DFT (r2SCAN) run on hexagonal SnCeNa (P6₃/mmc) finished: average volume of sodium atoms by Bader partitioning = 10.9 Å^3, average volume of cerium atoms by Bader partitioning = 27.1 Å^3, average volume of tin atoms by Bader partitioning = 51.1 Å^3
DFT (r2SCAN) run on orthorhombic KHCO₂ (potassium formate) (Cmcm) finished: average volume of potassium atoms by Bader partitioning = 19.5 Å^3, average volume of hydrogen atoms by Bader partitioning = 6.6 Å^3, average volume of carbon atoms by Bader partitioning = 6.7 Å^3, average volume of oxygen atoms by Bader partitioning = 17.8 Å^3
DFT (r2SCAN) run on KBi3O4Br2 (Amm2) finished: average volume of potassium atoms by Bader partitioning = 18.1 Å^3, average volume of bismuth atoms by Bader partitioning = 21.0 Å^3, average volume of oxygen atoms by Bader partitioning = 14.1 Å^3, average volume of bromine atoms by Bader partitioning = 35.4 Å^3
DFT (r2SCAN) run on Sr5Si3H (I4/mcm) finished: average volume of strontium atoms by Bader partitioning = 21.8 Å^3, average volume of silicon atoms by Bader partitioning = 44.3 Å^3, average volume of hydrogen atoms by Bader partitioning = 14.2 Å^3
r²SCAN+rVV10 run on Tl2GaCl3 (Immm) finished: average volume of thallium atoms by Bader partitioning = 31.5 Å^3, average volume of gallium atoms by Bader partitioning = 24.3 Å^3, average volume of chlorine atoms by Bader partitioning = 31.6 Å^3
r²SCAN+rVV10 run on monoclinic C₆H₅N₂NaO₆ (C2) finished: average volume of sodium atoms by Bader partitioning = 8.5 Å^3, average volume of carbon atoms by Bader partitioning = 9.0 Å^3, average volume of oxygen atoms by Bader partitioning = 16.2 Å^3, average volume of nitrogen atoms by Bader partitioning = 7.0 Å^3, average volume of hydrogen atoms by Bader partitioning = 4.0 Å^3
r²SCAN+U run on monoclinic Nb₂PuO₈ (C2/m) finished: average volume of plutonium atoms by Bader partitioning = 14.5 Å^3, average volume of niobium atoms by Bader partitioning = 9.4 Å^3, average volume of oxygen atoms by Bader partitioning = 13.1 Å^3
DFT (r2SCAN) run on V5AlC2 (Immm) finished: average volume of vanadium atoms by Bader partitioning = 10.8 Å^3, average volume of aluminum atoms by Bader partitioning = 14.8 Å^3, average volume of carbon atoms by Bader partitioning = 11.3 Å^3
DFT (r2SCAN) run on orthorhombic MgB₄ (magnesium tetraboride) (Pnma) finished: average volume of magnesium atoms by Bader partitioning = 5.5 Å^3, average volume of boron atoms by Bader partitioning = 9.7 Å^3
r²SCAN+rVV10 run on monoclinic SnYBr₅ (P2₁/m) finished: average volume of yttrium atoms by Bader partitioning = 14.9 Å^3, average volume of tin atoms by Bader partitioning = 23.2 Å^3, average volume of bromine atoms by Bader partitioning = 35.5 Å^3
DFT (r2SCAN) run on orthorhombic InMgY₃ (Cmcm) finished: average volume of yttrium atoms by Bader partitioning = 23.3 Å^3, average volume of magnesium atoms by Bader partitioning = 24.4 Å^3, average volume of indium atoms by Bader partitioning = 44.3 Å^3
DFT (r2SCAN) run on hexagonal Ra₃CoC₃N₃ (P6₃/m) finished: average volume of radium atoms by Bader partitioning = 32.1 Å^3, average volume of cobalt atoms by Bader partitioning = 20.3 Å^3, average volume of carbon atoms by Bader partitioning = 11.7 Å^3, average volume of nitrogen atoms by Bader partitioning = 20.5 Å^3